DFT results

formula; case; theory; remark; effective correlation energy U [eV]
N on O's site in amorphous InGaZnO4 of low density (5.53 g/cm³); at an O site originally bonded to Zn at 1.96 Å, In at 2.05 Å, In at 2.07 Å; HSE; "a learned potential made the glass; not checked against measurements, and a related check on crystals missed; a single hole may be bound too weakly; one site in one model; includes a lasting rearrangement of the glass"; 0.96